Simulation summary

WC run on Ba2PbSe6Si [No. 5] finished: calculated band gap = 0.25 eV
BLYP run on MoNNb [No. 129], +2% (001) biaxial strain finished: density of states within about 0.2 eV of the Fermi level = 0.390 states/eV per atom, energy relative to the unstrained cell = 17.41 meV/atom, mean in-plane stress, positive in tension = 9.774 GPa
HSE06 run on C3Ca3Se [No. 187], uniaxial [0001] strain of -0.75% finished: calculated band gap = 1.95 eV
PBEsol run on AlNbPt2 [No. 123] finished: resistivity times mean free path, ρλ (mean over directions) = 8.778 10⁻¹⁶ Ω m², resistivity times mean free path, ρλ (in the basal plane) = 7.816 10⁻¹⁶ Ω m², resistivity times mean free path, ρλ (along c) = 11.65 10⁻¹⁶ Ω m², Poisson's ratio (Hill average) = 0.341, longitudinal speed of sound in a polycrystal = 4.900 km/s, transverse speed of sound in a polycrystal = 2.408 km/s
PET-OMAD-S (machine-learned potential) run on Al3Ru6TaZr2 [No. 65], at the lattice parameters of Zr2TaRu6In3 finished: lowest optical phonon at the zone centre (negative if imaginary) = 88.22 cm⁻¹
vdW-DF3-opt2 run on NNbTi [No. 129] finished: density of states within about 0.2 eV of the Fermi level = 0.389 states/eV per atom
PBEsol run on As3SSc3Y [No. 38] finished: longitudinal speed of sound in a polycrystal = 5.934 km/s, transverse speed of sound in a polycrystal = 3.514 km/s, elastic Debye temperature = 426.3 K
PBEsol run on Hf4Si4TaTi [No. 83] finished: elastic Debye temperature = 422.6 K
r²SCAN run on AlAsGa2P2 [No. 156], +1.2% (0001) biaxial strain finished: strain normal to the (0001) plane = -0.532 %
TPSS run on CuNiSb2 [No. 164], -2% (11-20) biaxial strain finished: density of states within about 0.2 eV of the Fermi level = 0.371 states/eV per atom, mean Fermi velocity = 7.478 10⁵ m/s
HSE06 run on CdLaY2 [No. 25], at the lattice parameters of LaY2In finished: calculated band gap = 0.00 eV
r2SCAN+SOC run on Pt3Ge [I4/mcm] finished: density of states within about 0.4 eV of the Fermi level = 0.351 states/eV per atom